First-principles data

RbMoO3(IO3) (Pna21), interstitial H
functional: r2SCAN with HSE06 band edges
number of unpaired electrons in the +1 charge state: 0.00
number of unpaired electrons in the 0 charge state: 1
number of unpaired electrons in the -1 charge state: 0.00

LuTaO<sub>4</sub> (I4<sub>1</sub>/a), vacant O site
functional: r2SCAN with HSE06 band edges
remark: further charges may be stable
number of unpaired electrons in the +2 charge state: 0.00
number of unpaired electrons in the +1 charge state: 1
number of unpaired electrons in the 0 charge state: 0.00

wurtzite CdSe (P63mc), interstitial Se
functional: r2SCAN+rVV10 with HSE06 band edges
number of unpaired electrons in the +1 charge state: 1
number of unpaired electrons in the 0 charge state: 0.00

NaCl-type LiH, substitutional Cd on the Li site
functional: r2SCAN with HSE06 band edges
remark: further charges may be stable
number of unpaired electrons in the +1 charge state: 0.00
number of unpaired electrons in the 0 charge state: 1

zircon-type HoAsO<sub>4</sub>, native O interstitial
functional: r2SCAN with HSE06 band edges
number of unpaired electrons in the +2 charge state: 0.00
number of unpaired electrons in the +1 charge state: 1
number of unpaired electrons in the 0 charge state: 0.00
number of unpaired electrons in the -1 charge state: 1
number of unpaired electrons in the -2 charge state: 0.00

Rb<sub>2</sub>AgNbS<sub>4</sub> (Fddd), substitutional Fe on the Nb site
functional: r2SCAN+rVV10 with HSE06 band edges
number of unpaired electrons in the +1 charge state: 2
number of unpaired electrons in the 0 charge state: 3
number of unpaired electrons in the -1 charge state: 4
number of unpaired electrons in the -2 charge state: 5

La<sub>3</sub>ZnGaSe<sub>7</sub> (P6<sub>3</sub>), substitutional Al on the Zn site
functional: r2SCAN+rVV10 with HSE06 band edges
number of unpaired electrons in the +1 charge state: 0.00
number of unpaired electrons in the 0 charge state: 1
number of unpaired electrons in the -1 charge state: 0.00

MoO<sub>3</sub> (Pna2<sub>1</sub>), substitutional F on the O site, site 4a: 0.25 0.27 0.04
functional: r2SCAN with HSE06 band edges
remark: further charges may be stable
number of unpaired electrons in the +1 charge state: 0.00
number of unpaired electrons in the 0 charge state: 1

defect chalcopyrite HgAl<sub>2</sub>Se<sub>4</sub>, substitutional Li on the Hg site
functional: r2SCAN with HSE06 band edges
remark: further charges may be stable
number of unpaired electrons in the 0 charge state: 1
number of unpaired electrons in the -1 charge state: 0.00

CaZrV<sub>2</sub>O<sub>8</sub> (I-4m2), substitutional La on the Ca site
functional: r2SCAN with HSE06 band edges
remark: further charges may be stable
number of unpaired electrons in the +1 charge state: 0.00
number of unpaired electrons in the 0 charge state: 1

Te<sub>2</sub>SeO<sub>7</sub> (Pmn2<sub>1</sub>), substitutional C on the O site, site 2a: 0 0.66 0.56
functional: r2SCAN+rVV10 with HSE06 band edges
remark: further charges may be stable
number of unpaired electrons in the +2 charge state: 0.00
number of unpaired electrons in the 0 charge state: 0.00
number of unpaired electrons in the -1 charge state: 1
number of unpaired electrons in the -2 charge state: 0.00

CaS<sub>3</sub>O<sub>10</sub> (P2<sub>1</sub>/c), substitutional N on the O site, Wyckoff position 4e at (0.18, 0.65, 0.35)
functional: r2SCAN with HSE06 band edges
number of unpaired electrons in the +1 charge state: 0.00
number of unpaired electrons in the 0 charge state: 1
number of unpaired electrons in the -1 charge state: 0.00